Within GGA-PBEsol, the (112̄0) surface plane of Sr₂CaAg₃ (P3̄m1) (8.0 Å thick) is found to have a vacuum work function of 2.74 eV. Hf₂WTiO₈ (Imm2) was studied in r²SCAN, where its average volume per atom equals 11.8 Å³ per atom. Within optB88-vdW, a neutral missing tellurium atom (V_Te) in HgTeSe₂ (C2/m) (36-atom supercell, referenced to the pure elements) (remark: doubtful) is found to have a formation energy E_f of 0.94 eV. NiPt₇Al₄ (Pm) was studied in PET-OMat-S (machine-learned potential), where its average volume per atom equals 14.5 Å³ per atom. Within r²SCAN, the (101̄0) surface plane of PdNi₅ (P6̄2m) (7.5 Å thick) is found to have a magnetic moment of 0.71 μB/atom. A substitutional silver impurity at the iridium site (Ag_Ir) (site 3 of 3) in W₂Ru₃Ir₃ (Pm) (substitution level 1/12) was studied in r²SCAN, where its D(E) averaged from about 0.4 eV below to about 0.4 eV above EF equals 0.495 states/eV per atom. Within PBEsol+DMFT, BaCoAuP (P4/nmm) is found to have a largest screened d-shell local moment in the paramagnetic phase of 0.285 μB, a largest instantaneous d-shell magnetic moment of 1.398 μB and a quasiparticle mass renormalisation of 1.315. In₄GaAs₄Sb (Imm2) was studied in SevenNet-l3i5 (machine-learned potential), where its formation energy from the elements equals -0.22 eV per atom.